[r²SCAN] orthorhombic Ni2RhPd [Pmmm, No. 47]: electrons per atom (filled shells, Ni 3d) = 8.7, band centre from the Fermi level (filled shells, Ni 3d) = -2.15 eV, electrons per atom (filled shells, Rh 4d) = 8.3, band centre from the Fermi level (filled shells, Rh 4d) = -2.95 eV, electrons per atom (filled shells, Pd 4d) = 9.3, band centre from the Fermi level (filled shells, Pd 4d) = -3.28 eV
[r2SCAN+U] PdCrF6 [P-1]: electrons per atom (filled shells, Pd 4d) = 7.9, band centre from the valence band top (filled shells, Pd 4d) = -2.94 eV, electrons per atom (filled shells, Cr 3d) = 3.8, band centre from the valence band top (filled shells, Cr 3d) = -2.47 eV, electrons per atom (filled shells, F 2p) = 5.6, band centre from the valence band top (filled shells, F 2p) = -4.09 eV
[r²SCAN] Mg2Pd2InGa [Pmc21]: electrons per atom (filled shells, Pd 4d) = 9.5, band centre from the Fermi level (filled shells, Pd 4d) = -3.42 eV, electrons per atom (filled shells, In 5s) = 1.2, band centre from the Fermi level (filled shells, In 5s) = -5.68 eV, electrons per atom (filled shells, In 5p) = 2.2, band centre from the Fermi level (filled shells, In 5p) = -3.37 eV
[r²SCAN] rhombohedral CaPt5As [R-3, No. 148]: electrons per atom (filled shells, Pt 5d) = 9.0, band centre from the Fermi level (filled shells, Pt 5d) = -3.26 eV, electrons per atom (filled shells, As 4s) = 1.7, band centre from the Fermi level (filled shells, As 4s) = -12.07 eV, electrons per atom (filled shells, As 4p) = 3.4, band centre from the Fermi level (filled shells, As 4p) = -5.10 eV
[r²SCAN] rhombohedral Li3In2(PO4)3 [R-3, No. 148]: electrons per atom (filled shells, In 5s) = 0.5, band centre from the valence band top (filled shells, In 5s) = -6.24 eV, electrons per atom (filled shells, In 5p) = 0.8, band centre from the valence band top (filled shells, In 5p) = -4.61 eV, electrons per atom (filled shells, P 3p) = 1.1, band centre from the valence band top (filled shells, P 3p) = -4.78 eV
[r²SCAN] hexagonal ordered SrCuSb0.5As0.5 [P-6m2, No. 187]: electrons per atom (filled shells, Cu 3d) = 9.8, band centre from the Fermi level (filled shells, Cu 3d) = -3.46 eV, electrons per atom (filled shells, Sb 5s) = 1.7, band centre from the Fermi level (filled shells, Sb 5s) = -10.11 eV, electrons per atom (filled shells, Sb 5p) = 4.7, band centre from the Fermi level (filled shells, Sb 5p) = -3.08 eV
[r²SCAN] reidite (ZrSiO4): electrons per atom (filled shells, Zr 4d) = 1.7, band centre from the valence band top (filled shells, Zr 4d) = -3.75 eV, electrons per atom (filled shells, Si 3p) = 0.8, band centre from the valence band top (filled shells, Si 3p) = -4.66 eV, electrons per atom (filled shells, O 2p) = 5.0, band centre from the valence band top (filled shells, O 2p) = -2.84 eV
[r2SCAN+rVV10] orthorhombic CsTl2AgI4 [Cmcm, No. 63]: electrons per atom (filled shells, Cs 5p) = 6.0, band centre from the valence band top (filled shells, Cs 5p) = -8.16 eV, electrons per atom (filled shells, Tl 6s) = 2.0, band centre from the valence band top (filled shells, Tl 6s) = -4.20 eV, electrons per atom (filled shells, Tl 6p) = 1.0, electrons per atom (filled shells, Ag 4d) = 9.9
[r²SCAN] tetragonal CePd2GeSi [I4mm, No. 107]: electrons per atom (filled shells, Ce 5d) = 2.2, band centre from the Fermi level (filled shells, Ce 5d) = -2.52 eV, electrons per atom (filled shells, Ce 4f) = 1.1, band centre from the Fermi level (filled shells, Ce 4f) = -0.41 eV, electrons per atom (filled shells, Pd 4d) = 9.2, band centre from the Fermi level (filled shells, Pd 4d) = -3.58 eV
[r²SCAN] trigonal InHfSbO6 [P-31c, No. 163]: electrons per atom (filled shells, Sb 5s) = 0.7, band centre from the valence band top (filled shells, Sb 5s) = -7.59 eV, electrons per atom (filled shells, Sb 5p) = 1.0, band centre from the valence band top (filled shells, Sb 5p) = -4.32 eV, electrons per atom (filled shells, O 2p) = 5.0, band centre from the valence band top (filled shells, O 2p) = -2.09 eV
[r2SCAN+U] tetragonal KSrNpO4 [I4mm, No. 107]: electrons per atom (filled shells, O 2p) = 4.8, band centre from the valence band top (filled shells, O 2p) = -3.07 eV
[r²SCAN] hexagonal La2PdCuSi2 [P-6m2, No. 187]: electrons per atom (filled shells, La 5d) = 2.0, band centre from the Fermi level (filled shells, La 5d) = -2.28 eV, electrons per atom (filled shells, La 4f) = 0.2, band centre from the Fermi level (filled shells, La 4f) = -1.53 eV, electrons per atom (filled shells, Pd 4d) = 9.2, band centre from the Fermi level (filled shells, Pd 4d) = -3.53 eV
[r²SCAN] orthorhombic CaCu2GaAl [Imm2, No. 44]: electrons per atom (filled shells, Cu 3d) = 9.7, band centre from the Fermi level (filled shells, Cu 3d) = -3.21 eV, electrons per atom (filled shells, Ga 4s) = 1.3, band centre from the Fermi level (filled shells, Ga 4s) = -6.46 eV, electrons per atom (filled shells, Ga 4p) = 2.8, band centre from the Fermi level (filled shells, Ga 4p) = -2.61 eV
[r²SCAN] SrAg2SnF8 [P2/m]: electrons per atom (filled shells, F 2p) = 5.7, band centre from the valence band top (filled shells, F 2p) = -4.28 eV
[r2SCAN+rVV10] monoclinic KEuSiSe4 [P21/m, No. 11]: electrons per atom (filled shells, Se 4p) = 4.6, band centre from the Fermi level (filled shells, Se 4p) = -2.38 eV
[r²SCAN] orthorhombic CoNi14Rh [Amm2, No. 38]: electrons per atom (filled shells, Co 3d) = 7.7, band centre from the Fermi level (filled shells, Co 3d) = -3.00 eV, electrons per atom (filled shells, Ni 3d) = 8.8, band centre from the Fermi level (filled shells, Ni 3d) = -2.36 eV, electrons per atom (filled shells, Rh 4d) = 8.4, band centre from the Fermi level (filled shells, Rh 4d) = -3.44 eV